[PBEsol] RuSe2 [Pnnm, orthorhombic]: electron effective mass = 0.50 m_e